Computed values

C$_{24}$H$_{16}$FeN$_{10}$Se$_{2}$ (P$\bar{1}$) / r²SCAN+rVV10 shifted to the HSE06 gap / n$_{∞}$: 2.00 / optical dielectric constant: 4.02 / n(589 nm): 2.14 / long-wavelength birefringence: 0.354 / birefringence (λ = 589 nm): 0.467 / optical absorption edge at 1 μm⁻¹ (direct transitions only): 2.54 eV